Computed values

According to DFT (r2SCAN), the (101) surface of NiPt4 [I4/m] (ending in half a plane of Ni over Pt) has a mean tensile surface stress (τ_11 + τ_22)/2 of 1.5 N/m.
According to DFT (r2SCAN), cubic Mn2ZnS4 [Fd-3m] has a Mn magnetic moment of 3.83 Bohr magnetons and a S magnetic moment of -0.06 Bohr magnetons.